Computed values

Compound  System  Theory  Remark  Result
amorphous SiOCN with 11% H (modelled as Si40O40N18C10H14)  one CO2 molecule  transition-state theory on PBE0-D3(BJ) on r²SCAN+rVV10 geometries  not checked against measurements; the glass is a bond-switching model; may hold only below about 10^3 Pa; for the intact gas, which may also react with the glass; uncertain by an order of magnitude or more; a real film may be far more permeable  common logarithm of the infinite-dilution permeability in mol m⁻¹ s⁻¹ Pa⁻¹ at T = 25 °C (median of 5 supercells) -28.1
gas-phase reaction CH2CCCCH2 → CH2CCCCH + H  -  ωB97M-V//PBE0-D3(BJ) in PySCF  -  enthalpy of reaction at 298 K 339.0 kJ/mol